First-principles data

At the r2SCAN level, the (110) surface of Ba8ZnGa2 in C2/m (11.0 Å film) shows a density of states N(E) averaged over approximately E<sub>F</sub> ± 0.2 eV of 1.029 states/eV per atom.
At the HSE06 level, an orthorhombic TlCs<sub>2</sub>Sb(100) slab in Imm2 (d<sub>slab</sub> = 9.2 Å) shows an IP of 2.13 eV.
At the rVV10 level, P<sub>S</sub> in monoclinic AuAgS in P2<sub>1</sub>/m (substitution level 1/12) shows a calculated width of the largest electronic gap close to E<sub>F</sub> of 0.343 eV and a calculated ε(lowest unoccupied) − ε(highest occupied) of 0.000 eV.
At the HSE06 level, As<sub>Sn</sub> (4-fold site) in orthorhombic Sn<sub>3</sub>GaRh<sub>4</sub>La<sub>2</sub> in C222 (substitution level 1/9) shows a density of states N(E) averaged over approximately E<sub>F</sub> ± 0.4 eV of 0.491 states/eV per atom.
According to HSE06, a rhombohedral GaAg<sub>2</sub>PdY<sub>4</sub>(10-10) slab in R-3m (d<sub>slab</sub> = 5.8 Å) has a calculated energy gap of 0.00 eV.
According to r2SCAN, Re<sub>Mg</sub> in akimotoite (MgSiO<sub>3</sub>) (substitution level 1/14) has an a-axis length of 4.731 Å, a lattice constant c of 13.69 Å, a mean dopant–neighbour distance over the 6 closest atoms of 2.137 Å and a change in average atomic volume of 0.948 %.
At the BEEF-vdW level, Al<sub>As</sub> in rhombohedral ZnY<sub>8</sub>As<sub>3</sub>Te<sub>4</sub> in R-3m (substitution level 1/6) shows a density of states N(E) averaged over approximately E<sub>F</sub> ± 0.4 eV of 0.475 states/eV per atom.
According to HSE06, rhombohedral SnInSb<sub>2</sub> in R-3m has a density of states N(E) averaged over approximately E<sub>F</sub> ± 0.4 eV of 0.444 states/eV per atom.
According to HSE06, a cubic BiCs<sub>2</sub>F<sub>6</sub>(111) slab in Fm-3m (d<sub>slab</sub> = 10.7 Å) has a density of states N(E) averaged over approximately E<sub>F</sub> ± 0.2 eV of 0.521 states/eV per atom.
At the r2SCAN+D3(BJ)-ATM level, an orthorhombic AgAuK<sub>2</sub>O<sub>4</sub>(010) slab in Amm2 (d<sub>slab</sub> = 4.3 Å) shows an IP of 3.79 eV.
At the MACE-MPA-0 (machine-learned potential) level, tetragonal TaTi<sub>4</sub>N<sub>4</sub> in I4/m shows a formation energy per atom of -1.57 eV/atom.
At the PBEsol level, trigonal Al<sub>4</sub>PAsSb<sub>2</sub> in P3m1 shows a formation energy per atom of -0.25 eV/atom.
According to OFR2, V<sub>Te</sub><sup>0</sup> (site 1 of 4) in tetragonal SnPb<sub>4</sub>SeTe<sub>4</sub> in I4mm (30-atom simulation cell) has a calculated ε(lowest unoccupied) − ε(highest occupied) of 0.000 eV.
According to PBEsol+SOC, URuSn in P-62m has a density of states N(E) averaged over approximately E<sub>F</sub> ± 0.4 eV of 1.692 states/eV per atom, a largest local magnetic moment (spin contribution) of 1.184 μB and a maximum magnitude of the site-projected orbital moment of 1.692 μB.
According to r2SCAN, tetragonal GaIr<sub>2</sub>Nb<sub>2</sub>Sb in I-42d has an average volume per atom of 19.0 Å3/atom.
According to B1WC, triclinic Sn<sub>2</sub>CdPb<sub>3</sub>Se<sub>6</sub> in P1 has a calculated width of the largest electronic gap close to E<sub>F</sub> of 0.901 eV and a calculated ε(lowest unoccupied) − ε(highest occupied) of 0.901 eV.
According to r2SCAN, B substituting for Zn in LN-type ZnSnO3 (1 in 8) has a calculated width of the largest electronic gap close to E<sub>F</sub> of 1.717 eV and a calculated ε(lowest unoccupied) − ε(highest occupied) of 0.000 eV. Experimentally, undoped ZnSnO3 (R3c) has a band gap of 3.4 eV.
At the r2SCAN level, a (100) film of CuPd<sub>2</sub>Zr (thickness ≈ 8 Å, indexed as {110} in the underlying tetragonal cell, Ag substituted for the outermost Cu) shows a work function φ of 4.21 eV.
According to SevenNet-l3i5 (machine-learned potential), monoclinic Sn<sub>2</sub>Te<sub>5</sub> in C2/m has a bulk modulus B<sub>0</sub> of 19 GPa.
According to vdW-DF-C09, monoclinic Al<sub>2</sub>Ga<sub>8</sub>N<sub>4</sub>As<sub>5</sub>P in Pm (remark: doubtful: it includes the strain energy of another functional's geometry) has a ΔE<sub>mix</sub> vs. R3m Ga<sub>4</sub>AlN<sub>2</sub>P<sub>3</sub> and R3m Ga<sub>4</sub>AlN<sub>2</sub>As<sub>3</sub> of 3.312 meV atom⁻¹.
At the PBEsol level, AgBO2 in C2/c shows a lowest q = 0 optical phonon frequency ν<sub>opt</sub> (minus sign if imaginary) of 93.23 1/cm, a mean electronic dielectric constant ε<sub>∞</sub> of 3.839 and a mean long-wavelength refractive index of 1.959.
At the SOGGA level, the (11-20) surface of AuBi2Te in R-3m (6.3 Å film) shows a density of states N(E) averaged over approximately E<sub>F</sub> ± 0.2 eV of 0.494 states/eV per atom.
At the optB88-vdW level, a tetragonal ZnCuMg<sub>4</sub>(100) slab in I422 (d<sub>slab</sub> = 13.1 Å) shows a density of states N(E) averaged over approximately E<sub>F</sub> ± 0.2 eV of 0.390 states/eV per atom.
According to r2SCAN, an AlTa<sub>2</sub>C MAX phase(11-20) slab (d<sub>slab</sub> = 4.6 Å) has an average nearest-neighbor distance of 2.268 Å, a slab thickness d between the centres of the outermost atoms of 3.048 Å and a minimum nearest-neighbour distance of 2.053 Å.
According to r2SCAN+rVV10, an orthorhombic IrTi<sub>3</sub>O(110) slab in Cmcm (d<sub>slab</sub> = 5.7 Å) (remark: doubtful: the cells may differ in a second way, such as a distortion that only some of them made, so their differences needn't come from the stated change) has a work function φ of 3.04 eV.
At the LDA level, monoclinic VMoS<sub>4</sub> in Cm shows a density of states N(E) averaged over approximately E<sub>F</sub> ± 0.2 eV of 0.543 states/eV per atom.
According to HSE06, V<sub>Zr</sub><sup>0</sup> (next to 6 N) in trigonal Zr<sub>8</sub>Ge<sub>2</sub>C<sub>3</sub>N<sub>3</sub> in P-3m1 (relative to the pure elements, supercell of 48 atoms) (remark: doubtful: it includes the strain energy of another functional's geometry) has a ΔE<sub>f</sub> of 3.44 eV.
According to LDA, an orthorhombic FeSr<sub>2</sub>BaO<sub>5</sub>(010) slab in Immm (d<sub>slab</sub> = 11.7 Å) (remark: doubtful: it includes the strain energy of another functional's geometry) has an E<sub>surf</sub> of 1.46 J/m2.
At the r2SCAN level, an orthorhombic PdYMg<sub>2</sub>(001) slab in Cmcm (d<sub>slab</sub> = 8.2 Å) shows a density of states N(E) averaged over approximately E<sub>F</sub> ± 0.2 eV of 0.610 states/eV per atom.
At the HSE06 level, orthorhombic NbVO<sub>4</sub> in Pbcn (remark: doubtful: it includes the strain energy of another functional's geometry) shows a formation energy per atom of -2.75 eV/atom.
At the r2SCAN level, triclinic AlAgSiTeSe<sub>3</sub> in P1 shows a bulk modulus B<sub>0</sub> of 36 GPa.
According to WC, a trigonal NiPtCo<sub>2</sub>Fe<sub>2</sub>(10-10) slab in P-3m1 (d<sub>slab</sub> = 7.0 Å) (remark: doubtful: it includes the strain energy of another functional's geometry) has an E<sub>surf</sub> of 2.22 J/m2.